Computed values

Crystal, System, Theory, Remark, Apparent activation energy relative to the gas-phase reactant [eV]
"bond-breaking step CH3CH2OH* → CH3CH2O* + H* on bromine-precovered molybdenum (110), 5.3 Br nm⁻²", 1.12 nm² cell, RPBE//rev-vdW-DF2, "the layer rearranges into a higher form than its reference, and a lower one may exist; any barrier to entering the layer is left out", 0.79
O2(ads) → 2 O(ads) on Ru(10-15) covered with 5.9 C2H5 nm⁻², 1.35 nm² cell, r2SCAN+rVV10//rev-vdW-DF2, "the same calculation in rev-vdW-DF2 missed its lab check on clean surfaces' barriers; the layer has a lower arrangement that the search missed; the layer rearranges into a higher form than its reference, and a lower one may exist; the search may have missed a lower arrangement of the layer; any barrier to entering the layer is left out", -1.98
Cl-precovered Rh(111) (6.0 × 10¹⁴ Cl cm⁻²): O2* → 2 O*, 1.01 nm² cell, optB88-vdW//rev-vdW-DF2, the same calculation in rev-vdW-DF2 missed its lab check on clean surfaces' barriers; any barrier to entering the layer is left out, -1.08